First-principles data

| compound | space group | case | functional | remark | result |
|---|---|---|---|---|---|
| chalcopyrite CuAlS2 | I-42d | Ni substituting for Al, 1 in 8 | r²SCAN | - | lattice constant a 5.282 angstrom; length of lattice vector c 10.45 angstrom; average bond length at the dopant site (4 nearest neighbors) 2.237 angstrom; change in average atomic volume -0.500 % |
| La$_2$AuCu$_4$Si$_3$ | C222 | Al$_\text{Si}$ defect (5-fold site), 1 out of 9 | HSE | - | electronic DOS in a window of about ±0.4 eV centered on the Fermi energy 0.336 states/eV per atom |
| In$_7$P$_4$Sb$_3$ | P1 | V$_\text{P}^{0}$ defect (site 4 of 4), 28-atom cell, μ$_i$ = μ$_i$(pure element) | N12 | doubtful: it includes the strain energy of another functional's geometry | E$_f$ 2.37 eV |
| CuCr$_5$Se$_8$ | I$\bar{4}$m2 | V$_\text{Se}^{0}$ defect (next to 3 Cr and 1 Cu), 28-atom cell, μ$_i$ = μ$_i$(pure element) | GGA-PBEsol | - | E$_f$ 2.73 eV |
| RhSn$_4$ (110) | I4$_1$/acd | 8.9 Å thick film | HSE | doubtful: it includes the strain energy of another functional's geometry | E$_{surf}$ 0.72 J m-2 |
| La$_2$S$_3$ (010) | C2/m | 18.9 Å thick film | HSE | - | mean nearest-neighbour (NN) spacing 2.808 angstrom; film thickness (nucleus to nucleus) 16.67 angstrom; closest atom–atom distance 2.727 angstrom |
| Rb$_2$PdF$_3$Br (110) | Amm2 | 7.2 Å thick film | HISS | doubtful: the cells may differ in a second way, such as a distortion that only some of them made, so their differences needn't come from the stated change | EA 2.17 eV |
| YRu$_2$Ge$_2$ | I4/mmm | Sb$_\text{Ge}$ defect, 1 out of 10 | r²SCAN+SOC | - | ΔE$_{sub}$ 0.58 eV |
| Mg$_3$Zn$_4$S$_7$ | Cm | V$_\text{Zn}^{0}$ defect (site 3 of 4), periodic cell with 42 atoms | GGA-PBEsol | doubtful: the moment doesn't fit the electron count, so bands are partly filled on this k-mesh | total spin moment m$_s$ of the cell 1.252 μB; maximum site-projected spin moment 0.170 μB |
| Zr$_2$AgS$_4$ | Fd$\bar{3}$m | - | r²SCAN-L | - | electronic DOS in a window of about ±0.4 eV centered on the Fermi energy 0.423 states/eV per atom |
| V$_6$PtAl | Pm$\bar{3}$ | C$_\text{i}^{0}$ defect, 32-atom cell, μ$_i$ = μ$_i$(pure element) | GGA-PBEsol | - | E$_f$ 1.08 eV |
| Ba$_2$Pt$_2$Au$_2$BiAsSb$_2$ | Pm | - | r²SCAN | - | heat of formation -0.77 eV atom⁻¹ |
| MgZnTe$_2$ (110) | I$\bar{4}$2d | 11.1 Å thick film | PBEsol+D3(BJ) | - | ionisation energy 5.52 eV |
| Pd$_5$Sn | R32 | - | HSE | - | calculated E$_{gap}$ 0.00 eV |
| Sc$_3$InGaN$_5$ | R3m | V$_\text{N}^{0}$ defect (site 4 of 5), periodic cell with 40 atoms | r²SCAN | - | average outward movement of the atoms coordinating the defect site 0.062 angstrom; largest displacement of a host atom 0.065 angstrom |
| Pb8S6SeTe | P2/m | Sn substituting for Pb (site 3 of 4), 1 in 16 | r²SCAN | - | lattice constant a 7.432 angstrom; lattice parameter b 4.286 angstrom; length of lattice vector c 14.22 angstrom; average bond length at the dopant site (6 nearest neighbors) 2.960 angstrom; change in average atomic volume -0.114 % |
| Sr$_2$CuO$_3$ | Immm | Br$_\text{O}$ defect (next to 1 Cu), 1 out of 15 | N12 | - | ΔE$_{sub}$ 2.64 eV |
| SrNi$_2$Ga$_2$ | - | film with its surfaces parallel to the (101) planes, ~12 Å thick, indexed on the ordered crystal's axes, outermost Ga replaced by In | MS-PBEl | - | E$_{vac}$ − E$_F$ 3.91 eV |
| Ir$_3$Ga$_2$Al | P4/mmm | Sn$_\text{Ga}$ defect, 1 out of 8 | BEEF-vdW | - | ΔE$_{sub}$ 1.18 eV |
| GaAl3PAs3 | Pmm2 | Hg substituting for Ga, 1 in 4 | r²SCAN+D3(BJ)-ATM | doubtful | ΔE$_{sub}$ 1.97 eV |
| AgAu$_2$InSb$_2$ | P$\bar{4}$m2 | V$_\text{Au}^{0}$ defect, 24-atom cell, μ$_i$ = μ$_i$(pure element) | GGA-PBEsol | - | E$_f$ 0.50 eV |
| NbCoPtAl | F222 | - | LDA | doubtful: the average over energy may be far from the value at the Fermi level itself, and can even change the other way | electronic DOS in a window of about ±0.4 eV centered on the Fermi energy 0.682 states/eV per atom |
| PdPt$_6$ | C2/m | - | r²SCAN | doubtful: it includes the strain energy of another functional's geometry | heat of formation -0.01 eV atom⁻¹ |
| ordered LaSe0.5S0.5Te2 | Amm2, #38 | 2D sheet, layer number N = 1 | HSE06+D3(BJ) | - | electronic DOS in a window of about ±0.2 eV centered on the Fermi energy 0.142 states/eV per atom |